First-principles data

reaction MoCp(CO)2(NO)* → MoCp(CO)2* + NO* on Mo(110) precovered with 9.1 NH per nm², in-plane cell area 1.75 nm² by optB88-vdW//rev-vdW-DF2 (remark: the same calculation in rev-vdW-DF2 missed its lab check on clean surfaces' barriers; the layer has a lower arrangement that the search missed; the layer rearranges into a higher form than its reference, and a lower one may exist) → activation energy (Ea) relative to the adsorbed reactant state 0.93 eV, apparent activation energy relative to the gas-phase reactant -4.08 eV, difference in gas-referenced transition-state energy between the covered and clean surfaces (covered − clean) 1.35 eV